Simulation summary

InGaAl4N2As4 (C2/m) | vdW-DF-cx | density of states within about 0.4 eV of the Fermi level 0.231 states/eV per atom
monoclinic VNbO4 (P21/m), [001], [100] shear strain component = +4.5% | AM05 | density of states within about 0.4 eV of the Fermi level 0.352 states/eV per atom | spin polarisation near the Fermi level 65.57 % | largest spin moment on one atom 1.510 μB
cubic YAg7O12 (Im-3) | DFT-PBEsol | density of states within about 0.4 eV of the Fermi level 0.356 states/eV per atom
monoclinic Ta2MoAl7Co (Cm) | vdW-DF-C09 | density of states within about 0.4 eV of the Fermi level 0.435 states/eV per atom
orthorhombic MgFeIr (Imma), spiral order, spins rotating in 90° steps | DFT (LDA) | density of states within about 0.4 eV of the Fermi level 0.976 states/eV per atom | largest spin moment on one atom 1.775 μB | energy relative to the parallel start 38.46 meV per Fe atom
orthorhombic Fe7Ni5 (Pmm2) | DFT (r2SCAN) | density of states within about 0.4 eV of the Fermi level 0.698 states/eV per atom | spin polarisation near the Fermi level -62.26 % | largest spin moment on one atom 2.852 μB
InSb2Se4 (Cm), R3m order | optB88-vdW | density of states within about 0.4 eV of the Fermi level 0.378 states/eV per atom
orthorhombic Pb3MgHg2Te6 (Cmmm) | DFT (LDA) | density of states within about 0.4 eV of the Fermi level 0.315 states/eV per atom